Relaxed structures from a DFT study of the reaction H2O* → OH* + H* on Ir(111) precovered with 7.8 CO per nm²

They can include metastable forms and reference structures, such as a clean host or a free molecule. Learned potentials proposed many of the starting structures, and made any amorphous part.

A slab (C8Ir96O8), relaxed in rev-vdW-DF2 with the first 64 atoms held:
112
Lattice="10.9144 0 0 -5.4572 9.4522 0 0 0 27.5" pbc="T T F"
Ir 1.364 0.788 6
Ir 4.093 0.788 6
Ir 6.822 0.788 6
Ir 9.55 0.788 6
Ir 0 3.151 6
Ir 2.729 3.151 6
Ir 5.457 3.151 6
Ir 8.186 3.151 6
Ir -1.364 5.514 6
Ir 1.364 5.514 6
Ir 4.093 5.514 6
Ir 6.822 5.514 6
Ir -2.729 7.877 6
Ir 0 7.877 6
Ir 2.729 7.877 6
Ir 5.457 7.877 6
Ir 0 0 8.228
Ir 2.729 0 8.228
Ir 5.457 0 8.228
Ir 8.186 0 8.228
Ir -1.364 2.363 8.228
Ir 1.364 2.363 8.228
Ir 4.093 2.363 8.228
Ir 6.822 2.363 8.228
Ir -2.729 4.726 8.228
Ir 0 4.726 8.228
Ir 2.729 4.726 8.228
Ir 5.457 4.726 8.228
Ir -4.093 7.089 8.228
Ir -1.364 7.089 8.228
Ir 1.364 7.089 8.228
Ir 4.093 7.089 8.228
Ir 0 1.575 10.456
Ir 2.729 1.575 10.456
Ir 5.457 1.575 10.456
Ir 8.186 1.575 10.456
Ir -1.364 3.938 10.456
Ir 1.364 3.938 10.456
Ir 4.093 3.938 10.456
Ir 6.822 3.938 10.456
Ir -2.729 6.301 10.456
Ir 0 6.301 10.456
Ir 2.729 6.301 10.456
Ir 5.457 6.301 10.456
Ir -4.093 8.665 10.456
Ir -1.364 8.665 10.456
Ir 1.364 8.665 10.456
Ir 4.093 8.665 10.456
Ir 1.364 0.788 12.684
Ir 4.093 0.788 12.684
Ir 6.822 0.788 12.684
Ir 9.55 0.788 12.684
Ir 0 3.151 12.684
Ir 2.729 3.151 12.684
Ir 5.457 3.151 12.684
Ir 8.186 3.151 12.684
Ir -1.364 5.514 12.684
Ir 1.364 5.514 12.684
Ir 4.093 5.514 12.684
Ir 6.822 5.514 12.684
Ir -2.729 7.877 12.684
Ir 0 7.877 12.684
Ir 2.729 7.877 12.684
Ir 5.457 7.877 12.684
Ir 1.355 2.378 14.89
Ir 4.111 2.361 14.88
Ir 6.853 2.362 14.918
Ir 9.544 2.37 14.911
Ir -0.002 4.713 14.91
Ir 2.73 4.722 14.883
Ir 5.48 4.74 14.904
Ir -1.376 7.067 14.891
Ir 1.359 7.087 14.889
Ir 4.106 7.088 14.886
Ir -2.741 9.435 14.89
Ir 0.017 9.445 14.899
Ir 2.724 9.445 14.908
Ir -5.458 9.451 14.89
Ir 8.179 4.72 14.955
Ir 6.822 7.081 14.961
Ir 0.028 1.575 17.035
Ir 2.768 1.57 17.037
Ir 4.104 3.909 17.03
Ir 0.02 6.299 17.039
Ir 2.725 6.296 17.03
Ir 4.095 8.646 17.04
Ir -1.353 8.678 17.04
Ir 5.433 1.559 17.052
Ir 8.213 1.528 17.257
Ir -1.316 3.93 17.269
Ir 1.436 3.924 17.303
Ir 6.795 3.905 17.268
Ir -2.691 6.328 17.271
Ir 5.405 6.308 17.285
Ir 1.34 8.623 17.291
Ir -4.088 8.72 17.288
C 8.413 1.277 19.081
C 6.592 3.751 19.1
C -1.182 3.917 19.111
C 1.778 3.945 19.119
C 5.095 6.381 19.108
C -2.582 6.505 19.11
C 1.168 8.355 19.112
C -4.162 9.083 19.102
O 8.555 1.101 20.215
O 6.47 3.646 20.245
O 2.025 3.961 20.248
O 4.896 6.446 20.245
O 1.038 8.161 20.245
O -4.223 9.324 20.231
O -1.1 3.914 20.264
O -2.529 6.627 20.258
